First-principles data

ligand-exchange pathway from ScCl3 + Al(C2H5)3 to Sc(C2H5)Cl2 + Al(C2H5)2Cl in the gas phase; PW6B95-D3(BJ)//ωB97X-D3(BJ) (remark: not checked against measurements); ΔH_rxn at 298 K: 20.4 kJ/mol
gas-phase reaction HfI4 + C6H5OH → Hf(OC6H5)I3 + HI, second reactant: a molecular model of a phenolic hydroxyl; surface modeled: an oxidised carbon mask, or a resist; PW6B95-D3(BJ)//ωB97X-D3(BJ) (remark: not checked against measurements); ΔH_rxn at 298 K: -12.9 kJ/mol
gas-phase reaction WBr5 → WBr4 + Br; rev-vdW-DF2//PBE0-D3(BJ) (remark: not checked against measurements; spin-orbit coupling is treated only roughly); enthalpy of reaction at 298 K: 231.5 kJ/mol
gas-phase reaction Mo(NEt2)4 → Mo(NHEt)(NEt2)3 + C2H4; ωB97M(2)//PBE0-D3(BJ) (remark: not checked against measurements); enthalpy of reaction at 298 K: 84.2 kJ/mol
the gas-phase ligand exchange Al(CH3)3 + Si2H6 → AlH(CH3)2 + CH3SiH2SiH3; PBE0-D3(BJ)//ωB97X-D3(BJ) (remark: not checked against measurements); ΔH_rxn at 298 K: 3.9 kJ/mol
the gas-phase reaction CH3CH2SH + Si(CH3)(OSiH3)3 → CH4 + Si(OSiH3)3(SCH2CH3), second reactant: a molecular model of a methyl; surface modeled: a low-k organosilicate; ωB97M-V//ωB97X-D3(BJ) (remark: not checked against measurements); ΔH_rxn at 298 K: -51.6 kJ/mol; ΔG_rxn (100 °C, 1 bar): -37.0 kJ/mol; ΔG_rxn (200 °C, 1 bar): -32.0 kJ/mol; ΔG_rxn (300 °C, 1 bar): -26.6 kJ/mol; ΔG_rxn (400 °C, 1 bar): -21.0 kJ/mol
gas-phase silylation Pt(CH3)2(cod) + Si2H6 → Pt(SiH3)(CH3)(cod) + SiH3CH3, cod: 1,5-cyclooctadiene; r2SCAN-D4//ωB97X-D3(BJ) (remark: not checked against measurements); ΔH_rxn at 298 K: -85.7 kJ/mol
gas-phase reaction Ru(dmbd)(CO)3 → Ru(dmbd)(CO)2 + CO, dmbd: 2,3-dimethylbutadiene; PBE0-D3(BJ) (remark: the same calculation in ωB97M-V missed its lab check); enthalpy of reaction at 298 K: 181.5 kJ/mol; Δ_rS(298 K, 1 bar): 167 J/(mol K)
ligand-exchange pathway from SiH(CH3)3 + AlCl3 to SiHCl(CH3)2 + Al(CH3)Cl2 in the gas phase; r2SCAN-D4//ωB97X-D3(BJ) (remark: not checked against measurements); ΔH_rxn at 298 K: 32.0 kJ/mol
gas-phase reaction ZnMe(NEt2) → ZnHMe + EtN=CHMe; PBE0-D3(BJ) (remark: not checked against measurements); enthalpy of reaction at 298 K: 101.5 kJ/mol; entropy change of the reaction at 298 K and 1 bar: 158 J/(mol K)
gas-phase addition pathway from CrO2Cl2 + H2O to CrO(OH)2Cl2; CCSD(T)//ωB97X-D3(BJ) (remark: not checked against measurements); ΔH_rxn at 298 K: 100.2 kJ/mol
the gas-phase reaction Rh(Me-amd)3 + NH3 → Rh(NH2)(Me-amd)2 + HMe-amd, Me-amd: N,N'-dimethylacetamidinato; PBE0-D3(BJ) (remark: not checked against measurements); enthalpy of reaction at 298 K: 119.4 kJ/mol; entropy change of the reaction at 298 K and 1 bar: 33 J/(mol K)
gas-phase reaction Hf(CH3O)(MeCp)2(CH3) + Si(NH2)4 → Hf(MeCp)2(CH3)(NH2) + Si(NH2)3(OCH3), second reactant: a molecular model of an amino group; surface modeled: silicon nitride; ωB97M-V//ωB97X-D3(BJ) (remark: not checked against measurements); ΔH_rxn at 298 K: 17.1 kJ/mol; ΔG_rxn (100 °C, 1 bar): 7.9 kJ/mol; ΔG_rxn (200 °C, 1 bar): 5.3 kJ/mol; ΔG_rxn (300 °C, 1 bar): 2.7 kJ/mol; ΔG_rxn (400 °C, 1 bar): 0.0 kJ/mol
gas-phase protolysis IrCp(CO)2 + CH3OH → Ir(CH3O)(CO)2 + CpH; CCSD(T)//ωB97X-D3(BJ) (remark: the same calculation in ωB97M-V missed its lab check on transition metals' reaction enthalpies); ΔH_rxn at 298 K: 162.2 kJ/mol
gas-phase reaction Al(acac)I2 → Al(acac)I + I, acac: acetylacetonate; r2SCAN-D4//PBE0-D3(BJ) (remark: not checked against measurements); enthalpy of reaction at 298 K: 352.0 kJ/mol
gas-phase protolysis Ru(dmpd)2 + HCl → Ru(dmpd)Cl + Hdmpd, Hdmpd: 2,4-dimethyl-1,3-pentadiene, dmpd: 2,4-dimethylpentadienyl; PW6B95-D3(BJ)//ωB97X-D3(BJ) (remark: the same calculation in ωB97M-V missed its lab check on transition metals' reaction enthalpies); ΔH_rxn at 298 K: 69.5 kJ/mol
ligand-exchange pathway from HfCl4 + AlH3 to HfHCl3 + AlH2Cl in the gas phase; r2SCAN-D4//ωB97X-D3(BJ) (remark: not checked against measurements); ΔH_rxn at 298 K: 37.6 kJ/mol
gas-phase reaction of CuCl with SiH3 to give atomic copper and SiH3Cl; CCSD(T)//ωB97X-D3(BJ) (remark: the same calculation in ωB97M-V missed its lab check on transition metals' reaction enthalpies); ΔH_rxn at 298 K: -84.3 kJ/mol
the gas-phase reaction Li(Me-amd) + H2O → Li(OH) + HMe-amd, Me-amd: N,N'-dimethylacetamidinato; ωB97M(2)//PBE0-D3(BJ) (remark: not checked against measurements); enthalpy of reaction at 298 K: 35.0 kJ/mol
gas-phase reaction HfCpCl3 + Si(NH2)3 → HfCpCl2 + SiCl(NH2)3, second reactant: a molecular model of a K centre, which is a threefold Si with an unpaired electron; surface modeled: silicon nitride; ωB97M-V//ωB97X-D3(BJ) (remark: not checked against measurements; strong spin-orbit coupling is left out); ΔH_rxn at 298 K: -22.4 kJ/mol; ΔG_rxn (100 °C, 1 bar): -19.5 kJ/mol; ΔG_rxn (200 °C, 1 bar): -18.7 kJ/mol; ΔG_rxn (300 °C, 1 bar): -17.8 kJ/mol; ΔG_rxn (400 °C, 1 bar): -16.8 kJ/mol
the gas-phase reaction Si(NMe2)3(StBu) → Si(NMe2)3(SH) + Me2C=CH2; PBE0-D3(BJ) (remark: not checked against measurements); enthalpy of reaction at 298 K: 73.4 kJ/mol; entropy change of the reaction at 298 K and 1 bar: 205 J/(mol K)
gas-phase reaction BH2OC(CF3)(CHC(CF3)(O)) → BHOC(CF3)(CHC(CF3)(O)) + H; ωB97M-V//PBE0-D3(BJ) (remark: not checked against measurements); enthalpy of reaction at 298 K: 184.5 kJ/mol
gas-phase reaction Al(CH2CHCH2)I2 → AlI + CH2CHCH2I; ωB97M(2)//PBE0-D3(BJ) (remark: not checked against measurements); enthalpy of reaction at 298 K: 246.4 kJ/mol
the gas-phase reaction SbH2(NEt2) → SbH + HNEt2; r2SCAN-D4//PBE0-D3(BJ) (remark: not checked against measurements); enthalpy of reaction at 298 K: 63.8 kJ/mol
gas-phase abstraction reaction of SiH2Cl2 with NH2 to give SiHCl2 and NH3; r2SCAN-D4//ωB97X-D3(BJ); ΔH_rxn at 298 K: -65.9 kJ/mol
gas-phase conversion of WOF4 to WOF3I via protonolysis by HI with release of HF; ωB97M-V//ωB97X-D3(BJ) (remark: this method missed its lab check on transition metals' reaction enthalpies); ΔH_rxn at 298 K: 44.6 kJ/mol; ΔG_rxn (100 °C, 1 bar): 41.4 kJ/mol; ΔG_rxn (200 °C, 1 bar): 40.6 kJ/mol; ΔG_rxn (300 °C, 1 bar): 39.8 kJ/mol; ΔG_rxn (400 °C, 1 bar): 39.0 kJ/mol
gas-phase reaction W(NMe2)6 → WH(NMe2)5 + MeN=CH2; ωB97M(2)//PBE0-D3(BJ) (remark: not checked against measurements); enthalpy of reaction at 298 K: 183.2 kJ/mol
ligand-exchange pathway from SiCl(CH3)3 + BH3 to SiHCl(CH3)2 + BH2CH3 in the gas phase; r2SCAN-D4//ωB97X-D3(BJ) (remark: not checked against measurements); ΔH_rxn at 298 K: -6.2 kJ/mol
the gas-phase reaction Si(CH3)3(NHSi(CH3)3) + C6H5OH → Si(CH3)3(OC6H5) + Si(CH3)3(NH2), second reactant: a molecular model of a phenolic hydroxyl; surface modeled: an oxidised carbon mask, or a resist; ωB97M-V//ωB97X-D3(BJ) (remark: not checked against measurements); ΔH_rxn at 298 K: -34.9 kJ/mol; ΔG_rxn (100 °C, 1 bar): -37.4 kJ/mol; ΔG_rxn (200 °C, 1 bar): -37.9 kJ/mol; ΔG_rxn (300 °C, 1 bar): -38.3 kJ/mol; ΔG_rxn (400 °C, 1 bar): -38.7 kJ/mol
ligand-exchange pathway from IrCl(CO)3 + AlH(CH3)2 to IrH(CO)3 + Al(CH3)2Cl in the gas phase; CCSD(T)//ωB97X-D3(BJ) (remark: not checked against measurements); ΔH_rxn at 298 K: -101.2 kJ/mol
the gas-phase reaction GeMe3(OiPr) → GeMe3(OH) + propene; ωB97M-V//PBE0-D3(BJ) (remark: not checked against measurements); enthalpy of reaction at 298 K: 61.8 kJ/mol; ΔG_r at 298 K and 1 bar: 8 kJ/mol; ΔG_r at 500 K and 1 bar: -31 kJ/mol; ΔG_r at 700 K and 1 bar: -70 kJ/mol
the gas-phase reaction Al(CH3CH(CH2)CH3)2Br → Al(CH3CH(CH2)CH3)(CH3CHCH2)Br + CH3; optB88-vdW//PBE0-D3(BJ) (remark: not checked against measurements); enthalpy of reaction at 298 K: 301.2 kJ/mol